Computed values

Compound, Symmetry, System, Functional, Remark, Result
4H-carborundum, -, "C antisite on the Si site paired with Cl replacing C, 4H polytype, charge +3, Cs symmetry, local vibrational mode: the 2nd highest of 4", r2SCAN meta-GGA, may lie within the host's longitudinal optical band, harmonic isotopic shift Δν relative to ¹²C on ¹³C labeling of the defect's C atom -15.3 cm-1
α-quartz silicon(IV) oxide, -, "B interstitial, charge +1, C1 symmetry, local vibrational mode: the highest of 3", r2SCAN meta-GGA, "its lab check passed, but had no case like this; the structure may be metastable in r2SCAN", Δω_harm (¹¹B→¹⁰B at defect B) 50.7 cm-1; ¹⁶O → ¹⁸O isotope shift of the harmonic frequency for an O atom 1.30 Å from the defect B atom -20.4 cm-1
elemental silicon (Si), -, "C interstitial paired with an O interstitial, charge +1, Cs symmetry, local vibrational mode: the 3rd highest of 4", r2SCAN meta-GGA, -, harmonic isotopic shift Δν relative to ¹²C on ¹³C labeling of the defect's C atom -0.8 cm-1; harmonic ¹⁶O → ¹⁸O isotope shift for the defect O atom -34.1 cm-1
InGaZnO4, P2/m, "N on O's site next to Si on Ga's site, Ga and Zn ordered in rows, charge +1, C1 symmetry, local vibrational mode: the 4th highest of 4", r2SCAN meta-GGA, "its lab check passed, but had no case like this", Δω_harm (²⁸Si→³⁰Si at defect Si) -6.1 cm-1; Δω_harm (¹⁴N → ¹⁵N at the defect N) -5.8 cm-1; ¹⁶O → ¹⁸O isotope shift of the harmonic frequency for an O atom 1.69 Å from the defect Si atom -22.4 cm-1
monoclinic HfO2, P21/c, "C on O's site next to Mg on Hf's site, charge +1, at a 3-fold site of O, C1 symmetry, local vibrational mode: the only one", r2SCAN meta-GGA, "its lab check passed, but had no case like this", harmonic isotopic shift Δν relative to ¹²C on ¹³C labeling of the defect's C atom -24.3 cm-1
HfZrO4, Pc, "vacancy of O next to interstitial H, polar orthorhombic phase, Hf and Zr in alternate (001) planes, charge -2, at a 3-fold site of O, C1 symmetry, local vibrational mode: the 2nd highest of 2", r2SCAN meta-GGA, -, H→D isotope shift of the defect's harmonic vibrational frequency -331.6 cm-1; harmonic H/D frequency ratio with the defect's H replaced by D 1.399
zinc-blende Si0.5Ge0.5, F-43m, "H interstitial, an ordered alloy, charge +1, C3v symmetry, local vibrational mode: the 2nd highest of 3, mostly of atoms other than the defect's H, in a phonon gap", r2SCAN meta-GGA, "its lab check passed, but had no case like this", H→D isotope shift of the defect's harmonic vibrational frequency -2.4 cm-1; harmonic H/D frequency ratio with the defect's H replaced by D 1.007; change in harmonic wavenumber when one silicon-28 atom 1.56 Å from the defect's hydrogen is replaced by silicon-30 -7.3 cm-1
gallium mononitride (GaN), -, "B replacing Ga, charge 0, C3v symmetry, local vibrational mode: the 2nd highest of 4, degenerate", r2SCAN meta-GGA, may lie within the host's longitudinal optical band, Δω_harm (¹¹B→¹⁰B at defect B) 13.6 cm-1
alpha-aluminum(III) oxide, R-3c, "Al vacancy paired with a H interstitial, charge -2, C1 symmetry, local vibrational mode: the highest of 3, mainly a stretch of O-H", r2SCAN meta-GGA, -, H→D isotope shift of the defect's harmonic vibrational frequency -918.3 cm-1; harmonic H/D frequency ratio with the defect's H replaced by D 1.373; ¹⁶O → ¹⁸O isotope shift of the harmonic frequency for an O atom 0.99 Å from the defect H atom -11.0 cm-1
β-trisilicon tetranitride, P63/m, "P replacing Si paired with Ti replacing Si, charge 0, C1 symmetry, local vibrational mode: the only one, mainly a stretch of N-P", r2SCAN meta-GGA, may lie within the host's longitudinal optical band, isotopic shift in harmonic frequency on replacing ¹⁴N with ¹⁵N at a site 1.58 Å from the defect's P -25.2 cm-1
monoclinic zirconium(IV) oxide, -, "F replacing O paired with a H interstitial, charge 0, at a 3-fold site of O, C1 symmetry, local vibrational mode: the highest of 3", r2SCAN meta-GGA, -, H→D isotope shift of the defect's harmonic vibrational frequency -387.0 cm-1; harmonic H/D frequency ratio with the defect's H replaced by D 1.390
rutile GeO2, P42/mnm, "interstitial H, charge +1, Cs symmetry, local vibrational mode: the 2nd highest of 4, a bend or wag of H across its bond to O", r2SCAN meta-GGA, -, H→D isotope shift of the defect's harmonic vibrational frequency -347.2 cm-1; harmonic H/D frequency ratio with the defect's H replaced by D 1.376; ¹⁶O → ¹⁸O isotope shift of the harmonic frequency for an O atom 0.99 Å from the defect H atom -1.5 cm-1
Si2N2O, Cmc21, "C on N's site next to C on N's site, charge +2, C1 symmetry, local vibrational mode: the 2nd highest of 2, mainly a stretch of Si-C, in a phonon gap", r2SCAN meta-GGA, "its lab check passed, but had no case like this; the structure may be metastable in r2SCAN; may lie within the host's longitudinal optical band", change in harmonic wavenumber when one silicon-28 atom 1.88 Å from the defect's carbon is replaced by silicon-30 -4.2 cm-1
bixbyite diindium trioxide, Ia-3, "N replacing O paired with Si replacing In, charge +3, C1 symmetry, local vibrational mode: the 3rd highest of 6", r2SCAN meta-GGA, "its lab check passed, but had no case like this", Δω_harm (²⁸Si→³⁰Si at defect Si) -11.0 cm-1; ¹⁶O → ¹⁸O isotope shift of the harmonic frequency for an O atom 1.73 Å from the defect Si atom -11.5 cm-1
ZnTe, F-43m, "N on Te's site next to interstitial H, charge 0, C3v symmetry, local vibrational mode: the 4th highest of 5", r2SCAN meta-GGA, -, H→D isotope shift of the defect's harmonic vibrational frequency -9.7 cm-1; harmonic H/D frequency ratio with the defect's H replaced by D 1.027; Δω_harm (¹⁴N → ¹⁵N at the defect N) -9.9 cm-1
magnesium monoxide (MgO), -, "B replacing Mg paired with F replacing O, charge +1, Cs symmetry, local vibrational mode: the 3rd highest of 3", r2SCAN meta-GGA, "its lab check passed, but had no case like this", Δω_harm (¹¹B→¹⁰B at defect B) 21.0 cm-1